Calculated properties

2H-LiTaSe2 (space group P63/mmc); r2SCAN; density of states effective mass for electrons: 1.7 mₑ; NC (300 K): 5.5e+19 cm⁻³; energy separation between the two lowest conduction bands: 0.54 eV; valence-band hole effective mass: 0.67 mₑ; valence band DOS mass: 0.67 mₑ; VB effective density of states at 300 K: 1.4e+19 cm⁻³
Cr4WF12 (space group I4/mmm); r²SCAN+U; density of states effective mass for electrons: 0.93 mₑ; NC (300 K): 2.2e+19 cm⁻³; energy offset of the next same-spin conduction band: 0.66 eV; energy distance to the bottom of the conduction band of opposite spin: 0.78 eV; valence-band hole effective mass: 2.1 mₑ; valence band DOS mass: 2.8 mₑ
trigonal K₃InV₂O₈ (space group P3̄m1); r2SCAN; density of states effective mass for electrons: 12 mₑ; NC (300 K): 1.1e+21 cm⁻³; energy separation between the two lowest conduction bands: 0.12 eV; valence-band hole effective mass: 3.2 mₑ; valence band DOS mass: 11 mₑ; VB effective density of states at 300 K: 8.6e+20 cm⁻³
Na4TlF5 (space group C2/m); r2SCAN; density of states effective mass for electrons: 6.0 mₑ; NC (300 K): 3.7e+20 cm⁻³; energy separation between the two lowest conduction bands: 3.07 eV; valence-band hole effective mass: 2.5 mₑ; valence band DOS mass: 9.8 mₑ; VB effective density of states at 300 K: 7.6e+20 cm⁻³
monoclinic CsRbGeSe₂S (space group C2/m); r²SCAN+rVV10; density of states effective mass for electrons: 1.2 mₑ; NC (300 K): 3.3e+19 cm⁻³; energy separation between the two lowest conduction bands: 0.70 eV; valence-band hole effective mass: 2.3 mₑ; valence band DOS mass: 2.7 mₑ; VB effective density of states at 300 K: 1.1e+20 cm⁻³
rhombohedral Fr₂NaAl₃F₁₂ (space group R3̄m); r2SCAN; density of states effective mass for electrons: 0.45 mₑ; NC (300 K): 7.6e+18 cm⁻³; energy separation between the two lowest conduction bands: 2.30 eV; valence-band hole effective mass: 19 mₑ; valence band DOS mass: 28 mₑ; VB effective density of states at 300 K: 3.6e+21 cm⁻³
TlAuI6 (space group P-1); r²SCAN+rVV10; density of states effective mass for electrons: 0.74 mₑ; NC (300 K): 1.6e+19 cm⁻³; energy separation between the two lowest conduction bands: 0.95 eV; valence-band hole effective mass: 1.1 mₑ; valence band DOS mass: 1.7 mₑ; VB effective density of states at 300 K: 5.6e+19 cm⁻³
monoclinic KSrPSe₄ (space group P2₁/m); r²SCAN+rVV10; density of states effective mass for electrons: 0.85 mₑ; NC (300 K): 2e+19 cm⁻³; energy separation between the two lowest conduction bands: 0.33 eV; valence-band hole effective mass: 0.91 mₑ; valence band DOS mass: 3.1 mₑ; VB effective density of states at 300 K: 1.4e+20 cm⁻³
monoclinic Mg₃Mo₂O₈(OH)₂ (space group P2₁/c); r2SCAN; density of states effective mass for electrons: 14 mₑ; NC (300 K): 1.3e+21 cm⁻³; energy separation between the two lowest conduction bands: 0.00 eV; valence-band hole effective mass: 6.9 mₑ; valence band DOS mass: 9.3 mₑ; VB effective density of states at 300 K: 7.1e+20 cm⁻³
SrCaAuBi (space group F-43m); r²SCAN+rVV10; density of states effective mass for electrons: 1.4 mₑ; NC (300 K): 4.3e+19 cm⁻³; energy separation between the two lowest conduction bands: 0.20 eV; valence-band hole effective mass: 0.15 mₑ; valence band DOS mass: 0.65 mₑ; VB effective density of states at 300 K: 1.3e+19 cm⁻³
FeI2Br (space group Imm2); r²SCAN+U+rVV10; density of states effective mass for electrons: 3.0 mₑ; NC (300 K): 1.3e+20 cm⁻³; energy offset of the next same-spin conduction band: 0.19 eV; valence-band hole effective mass: 0.77 mₑ; valence band DOS mass: 3.4 mₑ; VB effective density of states at 300 K: 1.6e+20 cm⁻³
orthorhombic RbBa₂USe₅ (space group Immm); r²SCAN+rVV10; density of states effective mass for electrons: 8.4 mₑ; NC (300 K): 6.1e+20 cm⁻³; energy offset of the next same-spin conduction band: 0.00 eV; valence-band hole effective mass: 1.2 mₑ; valence band DOS mass: 2.8 mₑ; VB effective density of states at 300 K: 1.2e+20 cm⁻³
monoclinic CsMo₂O₂(PO₄)(P₂O₇) (space group P2/c); r²SCAN+U; density of states effective mass for electrons: 15 mₑ; NC (300 K): 1.5e+21 cm⁻³; energy offset of the next same-spin conduction band: 0.00 eV; valence-band hole effective mass: 21 mₑ; valence band DOS mass: 12 mₑ; VB effective density of states at 300 K: 1.1e+21 cm⁻³
scheelite-type strontium tungstate; r2SCAN; density of states effective mass for electrons: 3.7 mₑ; NC (300 K): 1.8e+20 cm⁻³; energy separation between the two lowest conduction bands: 0.01 eV; valence-band hole effective mass: 3.6 mₑ; valence band DOS mass: 6.7 mₑ; VB effective density of states at 300 K: 4.3e+20 cm⁻³
monoclinic Na₂(BrO₃)(ClO₃) (space group P2₁); r2SCAN; density of states effective mass for electrons: 9.4 mₑ; NC (300 K): 7.3e+20 cm⁻³; energy separation between the two lowest conduction bands: 0.00 eV; valence-band hole effective mass: 9.7 mₑ; valence band DOS mass: 17 mₑ; VB effective density of states at 300 K: 1.8e+21 cm⁻³
monoclinic RbGaBr₃ (space group P2₁/c); r²SCAN+rVV10; density of states effective mass for electrons: 3.5 mₑ; NC (300 K): 1.7e+20 cm⁻³; energy separation between the two lowest conduction bands: 0.00 eV; valence-band hole effective mass: 5.5 mₑ; valence band DOS mass: 5.8 mₑ; VB effective density of states at 300 K: 3.5e+20 cm⁻³
tetragonal LiPbBiF₈ (space group I4̄); r2SCAN; density of states effective mass for electrons: 5.5 mₑ; NC (300 K): 3.2e+20 cm⁻³; energy separation between the two lowest conduction bands: 3.50 eV; valence-band hole effective mass: 3.7 mₑ; valence band DOS mass: 4.5 mₑ; VB effective density of states at 300 K: 2.4e+20 cm⁻³
Cs2RbBi2Br9 (space group P321); r²SCAN+rVV10; density of states effective mass for electrons: 0.49 mₑ; NC (300 K): 8.5e+18 cm⁻³; energy separation between the two lowest conduction bands: 0.39 eV; valence-band hole effective mass: 1.4 mₑ; valence band DOS mass: 3.6 mₑ; VB effective density of states at 300 K: 1.7e+20 cm⁻³
monoclinic C₁₀H₁₈I₂O₄Sn (space group C2/c); r²SCAN+rVV10; density of states effective mass for electrons: 9.4 mₑ; NC (300 K): 7.2e+20 cm⁻³; energy separation between the two lowest conduction bands: 0.00 eV; valence-band hole effective mass: 2.7 mₑ; valence band DOS mass: 5.9 mₑ; VB effective density of states at 300 K: 3.6e+20 cm⁻³
rhombohedral Tl₄TmY₃S₈ (space group R3̄m); r²SCAN+rVV10; density of states effective mass for electrons: 1.6 mₑ; NC (300 K): 5.1e+19 cm⁻³; energy separation between the two lowest conduction bands: 0.00 eV; valence-band hole effective mass: 0.36 mₑ; valence band DOS mass: 0.41 mₑ; VB effective density of states at 300 K: 6.6e+18 cm⁻³
monoclinic Tl₃Ac₂PuSe₆ (space group C2/m); r²SCAN+rVV10; density of states effective mass for electrons: 7.3 mₑ; NC (300 K): 4.9e+20 cm⁻³; energy offset of the next same-spin conduction band: 0.04 eV; energy distance to the bottom of the conduction band of opposite spin: 0.94 eV; valence-band hole effective mass: 13 mₑ; valence band DOS mass: 7.4 mₑ
trigonal beryllium sulfide (space group P3̄m1); r²SCAN+rVV10; density of states effective mass for electrons: 2.6 mₑ; NC (300 K): 1e+20 cm⁻³; energy separation between the two lowest conduction bands: 1.55 eV; valence-band hole effective mass: 0.84 mₑ; valence band DOS mass: 3.8 mₑ; VB effective density of states at 300 K: 1.9e+20 cm⁻³
orthorhombic WO(PO₄) (space group Pna2₁); r²SCAN+U; density of states effective mass for electrons: 4.7 mₑ; NC (300 K): 2.6e+20 cm⁻³; energy offset of the next same-spin conduction band: 0.00 eV; energy distance to the bottom of the conduction band of opposite spin: 0.60 eV; valence-band hole effective mass: 2.8 mₑ; valence band DOS mass: 4.1 mₑ
cubic Rb₂CdNiF₆ (space group Fm3̄m); r²SCAN+U; density of states effective mass for electrons: 0.49 mₑ; NC (300 K): 8.7e+18 cm⁻³; energy offset of the next same-spin conduction band: 0.42 eV; valence-band hole effective mass: 1.2 mₑ; valence band DOS mass: 2.5 mₑ; VB effective density of states at 300 K: 9.8e+19 cm⁻³
Sr2AgNpO6 (space group C2/m); r2SCAN; density of states effective mass for electrons: 12 mₑ; NC (300 K): 1e+21 cm⁻³; energy offset of the next same-spin conduction band: 1.27 eV; valence-band hole effective mass: 2.3 mₑ; valence band DOS mass: 3.4 mₑ; VB effective density of states at 300 K: 1.6e+20 cm⁻³
tetragonal BaPbZn₂F₈ (space group I4̄); r2SCAN; density of states effective mass for electrons: 0.79 mₑ; NC (300 K): 1.8e+19 cm⁻³; energy separation between the two lowest conduction bands: 1.21 eV; valence-band hole effective mass: 3.8 mₑ; valence band DOS mass: 10 mₑ; VB effective density of states at 300 K: 8.1e+20 cm⁻³
monoclinic Rb₃CuNi₂F₉ (space group C2/m); r²SCAN+U; density of states effective mass for electrons: 4.9 mₑ; NC (300 K): 2.7e+20 cm⁻³; energy offset of the next same-spin conduction band: 2.53 eV; valence-band hole effective mass: 33 mₑ; valence band DOS mass: 15 mₑ; VB effective density of states at 300 K: 1.5e+21 cm⁻³
orthorhombic Cs₂ZnZrS₄ (space group Fddd); r²SCAN+rVV10; density of states effective mass for electrons: 2.3 mₑ; NC (300 K): 8.7e+19 cm⁻³; energy separation between the two lowest conduction bands: 0.00 eV; valence-band hole effective mass: 2.4 mₑ; valence band DOS mass: 3.8 mₑ; VB effective density of states at 300 K: 1.8e+20 cm⁻³
monoclinic LiSiF₅ (space group C2/c); r2SCAN; density of states effective mass for electrons: 0.67 mₑ; NC (300 K): 1.4e+19 cm⁻³; energy separation between the two lowest conduction bands: 2.99 eV; valence-band hole effective mass: 19 mₑ; valence band DOS mass: 15 mₑ; VB effective density of states at 300 K: 1.5e+21 cm⁻³
orthorhombic Rb₃LiSi₄ (space group Pnma); r2SCAN; density of states effective mass for electrons: 0.66 mₑ; NC (300 K): 1.3e+19 cm⁻³; energy separation between the two lowest conduction bands: 0.00 eV; valence-band hole effective mass: 1.6 mₑ; valence band DOS mass: 3.0 mₑ; VB effective density of states at 300 K: 1.3e+20 cm⁻³
trigonal TlPbLaBr₆ (space group P3̄1c); r²SCAN+rVV10; density of states effective mass for electrons: 25 mₑ; NC (300 K): 3.2e+21 cm⁻³; energy separation between the two lowest conduction bands: 0.00 eV; valence-band hole effective mass: 1.0 mₑ; valence band DOS mass: 0.98 mₑ; VB effective density of states at 300 K: 2.5e+19 cm⁻³
hexagonal Mg₂Cr₃O₈ (space group P6₃mc); r²SCAN+U; density of states effective mass for electrons: 8.0 mₑ; NC (300 K): 5.7e+20 cm⁻³; energy offset of the next same-spin conduction band: 0.00 eV; energy distance to the bottom of the conduction band of opposite spin: 1.88 eV; valence-band hole effective mass: 7.4 mₑ; valence band DOS mass: 7.8 mₑ